Computed values

crystal; symmetry; system; theory; result; measured
LiCuHfSe2S; Cmcm; -; DFT (r2SCAN); "D_calc 6.14 g cm⁻³; ΔE vs. competing phases 48 meV atom⁻¹; cohesive energy 4.52 eV per atom"; -
titanium diphosphide; P4/nmm, No. 129; -; DFT (r2SCAN); "D_calc 4.26 g cm⁻³; ΔE vs. competing phases 46 meV atom⁻¹; cohesive energy 4.66 eV per atom; total density of states (TDOS) at E_F 0.40 per eV per atom"; TiP2 (phase not stated): density = 4.272 g/cm³ (X-ray)
K2PtBr4; P4/mmm; -; r2SCAN+rVV10; "D_calc 4.33 g cm⁻³; ΔE vs. competing phases 36 meV atom⁻¹; cohesive energy 3.25 eV per atom"; -
MgLa₂Si₂I₂; Immm, No. 71; -; r2SCAN+rVV10; "D_calc 5.02 g cm⁻³; ΔE vs. competing phases 107 meV atom⁻¹; cohesive energy 4.26 eV per atom; total density of states (TDOS) at E_F 0.33 per eV per atom"; -
AlGeTe₃; C2/m, No. 12; -; r2SCAN+D4; "D_calc 5.31 g cm⁻³; ΔE vs. competing phases -1 meV atom⁻¹"; -
Mg₂SbN₃; Cmcm, No. 63; -; r2SCAN+rVV10; "D_calc 4.67 g cm⁻³; cohesive energy 4.01 eV per atom"; -
Rh₂CsSb₂; I4/mmm, No. 139; -; r2SCAN+rVV10; "D_calc 7.07 g cm⁻³; ΔE vs. competing phases -51 meV atom⁻¹; cohesive energy 4.17 eV per atom; total density of states (TDOS) at E_F 0.29 per eV per atom"; -
titanium monohydride; Fm3̄m, No. 225; -; DFT (r2SCAN); "D_calc 4.44 g cm⁻³; ΔE vs. competing phases 56 meV atom⁻¹; total density of states (TDOS) at E_F 0.78 per eV per atom"; -
orthorhombic silicon diselenide; -; -; r2SCAN+D4; "D_calc 3.62 g cm⁻³; ΔE vs. competing phases 12 meV atom⁻¹"; density = 3.65 g/cm³
Re₇Sr₄O₂₈Br; P2, No. 3; no spin; DFT (r2SCAN); "D_calc 4.12 g cm⁻³; cohesive energy 5.71 eV per atom"; -
Hg₅Cu₇Rb₁₀Te₂₀; P4̄m2, No. 115; -; DFT (r2SCAN); "D_calc 5.88 g cm⁻³; ΔE vs. competing phases 73 meV atom⁻¹; cohesive energy 2.49 eV per atom; total density of states (TDOS) at E_F 0.17 per eV per atom"; -
MoO(SeO3)2; P1; -; r2SCAN+rVV10; "D_calc 4.31 g cm⁻³; cohesive energy 4.36 eV per atom"; -
TiEuN₂; R3̄m, No. 166; -; DFT (r2SCAN); "D_calc 7.73 g cm⁻³; ΔE vs. competing phases 113 meV atom⁻¹; cohesive energy 5.65 eV per atom; total density of states (TDOS) at E_F 0.53 per eV per atom"; -
Cu₃NiNaAs₂; R3m, No. 160; -; DFT (r2SCAN); "D_calc 6.33 g cm⁻³; ΔE vs. competing phases 51 meV atom⁻¹; cohesive energy 3.50 eV per atom; total density of states (TDOS) at E_F 0.39 per eV per atom"; -
ordered PdHg₀.₅Zn₀.₅; I4/mmm, No. 139; -; DFT-PBE; "D_calc 12.17 g cm⁻³; ΔE vs. competing phases 45 meV atom⁻¹; cohesive energy 2.50 eV per atom; total density of states (TDOS) at E_F 0.23 per eV per atom"; -
NbBaKO₄; Cmc2₁, No. 36; -; DFT (r2SCAN); "D_calc 5.01 g cm⁻³; ΔE vs. competing phases 15 meV atom⁻¹; cohesive energy 5.82 eV per atom"; -
PbY₂C; P6₃/mmc, No. 194; -; r2SCAN+rVV10; "D_calc 7.26 g cm⁻³; ΔE vs. competing phases 4 meV atom⁻¹; cohesive energy 5.55 eV per atom; total density of states (TDOS) at E_F 0.38 per eV per atom"; -
WPt2; Immm; -; DFT (r2SCAN); "D_calc 20.95 g cm⁻³; ΔE vs. competing phases -75 meV atom⁻¹; cohesive energy 6.79 eV per atom; total density of states (TDOS) at E_F 0.55 per eV per atom"; -
TiTa6W; R3m; -; r2SCAN+rVV10; "D_calc 15.71 g cm⁻³; cohesive energy 7.91 eV per atom; total density of states (TDOS) at E_F 1.158 per eV per atom"; -
Cr₂La₃N₆; I4/mmm, No. 139; -; DFT (r2SCAN); "D_calc 6.77 g cm⁻³; ΔE vs. competing phases 111 meV atom⁻¹; cohesive energy 5.51 eV per atom; total density of states (TDOS) at E_F 0.37 per eV per atom"; -
NiSi₂AsP₂; Imm2, No. 44; -; DFT-PBEsol; "D_calc 3.91 g cm⁻³; total density of states (TDOS) at E_F 0.21 per eV per atom"; -
Ir₄Rh₄Mg; I4/mmm, No. 139; -; DFT (r2SCAN); "D_calc 15.62 g cm⁻³; ΔE vs. competing phases 91 meV atom⁻¹; cohesive energy 5.84 eV per atom; total density of states (TDOS) at E_F 1.22 per eV per atom"; -
LaNaGeSe₄; I222, No. 23; -; r2SCAN+rVV10; "D_calc 4.92 g cm⁻³; ΔE vs. competing phases 86 meV atom⁻¹; cohesive energy 4.12 eV per atom"; -
WO3; R3c; -; DFT (r2SCAN); "D_calc 7.15 g cm⁻³; ΔE vs. competing phases 10 meV atom⁻¹; cohesive energy 6.43 eV per atom"; WO3 (P21/c): density = 7.16 g/cm³ (specific gravity), cohesive energy = 2439.8 kJ/mol, or 6.3217 eV per atom (standard enthalpy of atomisation at 298 K)
Ni₂CaSi₂; I4/mmm, No. 139; -; DFT (r2SCAN); "D_calc 4.69 g cm⁻³; ΔE vs. competing phases -44 meV atom⁻¹; cohesive energy 4.80 eV per atom; total density of states (TDOS) at E_F 0.54 per eV per atom"; -
ordered Cs₀.₅Na₀.₅Ni₂As₂; P4/mmm, No. 123; -; DFT (r2SCAN); "D_calc 5.84 g cm⁻³; ΔE vs. competing phases 18 meV atom⁻¹; cohesive energy 3.60 eV per atom; total density of states (TDOS) at E_F 0.53 per eV per atom"; -
TiAlCsO₄; I4̄, No. 82; -; r2SCAN+rVV10; "D_calc 3.29 g cm⁻³; ΔE vs. competing phases 16 meV atom⁻¹; cohesive energy 6.06 eV per atom"; -
Na2TeO4; Pbam; -; DFT (r2SCAN); "D_calc 4.53 g cm⁻³; ΔE vs. competing phases 11 meV atom⁻¹; cohesive energy 3.80 eV per atom"; Na2TeO4 (orthorhombic, Pbcn): density = 4.28 g/cm³ (measured density)
BaSbO₂Cl; Cmcm, No. 63; -; r2SCAN+rVV10; "D_calc 5.27 g cm⁻³; ΔE vs. competing phases -58 meV atom⁻¹; cohesive energy 4.80 eV per atom"; -
ordered Hg₁.₂₅Cd₀.₇₅Se; P3m1, No. 156; -; r2SCAN+rVV10; "D_calc 8.47 g cm⁻³; ΔE vs. competing phases 52 meV atom⁻¹; cohesive energy 1.90 eV per atom; total density of states (TDOS) at E_F 0.15 per eV per atom"; -
Sn₂Sr; P6₃/mmc, No. 194; -; DFT (r2SCAN); "D_calc 5.32 g cm⁻³; cohesive energy 3.29 eV per atom; total density of states (TDOS) at E_F 0.26 per eV per atom"; -
MoTiB₄; Cmcm, No. 63; -; DFT (r2SCAN); "D_calc 6.04 g cm⁻³; ΔE vs. competing phases 50 meV atom⁻¹; cohesive energy 6.58 eV per atom; total density of states (TDOS) at E_F 0.34 per eV per atom"; -